Computed values

At the r2SCAN level, a Zn atom (bonded to 4 O; to 5 O without the defect; 2.57 Å from the defect) at an O vacancy holding one H (charge -1; as H on metal; the missing O was bonded to 2 In and 1 Zn; nearest metals In at 1.6 Å, In at 2.1 Å, In at 2.2 Å, Zn at 2.6 Å and Zn at 3.1 Å) in amorphous In-Ga-Zn oxide (In:Ga:Zn = 3:1:1) (remark: such values missed their lab check; a learned potential made the glass; it may ionize in a larger cell; metals trap two of the electrons, and in HSE06 such forms are almost never as stable as charge +1; the sign means little, as η is near 1) shows a quadrupole coupling C_Q of ⁶⁷Zn of -23.1 MHz and a field-gradient asymmetry η of 0.93.